Computed values

According to r2SCAN meta-GGA, an O atom (bonded to 1 In, 1 Ga and 2 Zn; 3.82 Å from the defect) at an O vacancy (charge 0; the missing O was bonded to 2 In and 1 Zn; nearest metals Zn at 1.7 Å, In at 1.9 Å, In at 2.4 Å, Zn at 2.9 Å and Zn at 3.1 Å) in amorphous phase of InGaZnO4 (270 K/ps quench) (remark: such values missed their lab check; a learned potential made the glass) has an electric quadrupole coupling constant C_Q of the O-17 nucleus of 3.22 MHz and a η (EFG) of 0.86.